Calculated properties

A Zn atom (with a share of the trapped electrons; neighbours O at 1.90, 1.97 and 2.48 Å; nearest metal Zn at 2.68 Å; 1.4 Å from the defect) at an O vacancy (charge 0; the missing O was bonded to 1 In and 2 Zn; nearest metals Zn at 1.4 Å, In at 1.7 Å, Zn at 1.8 Å, In at 3.2 Å and Zn at 3.5 Å) in amorphous InGaZnO$_{4}$ cooled from the melt at 270 K/ps was studied in HSE06 ΔSCF on r2SCAN geometries (remark: not checked against measurements; a learned potential made the glass; the structure isn't a minimum in HSE06), where its core-level Zn 2p binding-energy shift (relative to its element's mean in the defect-free film) equals 0.46 eV.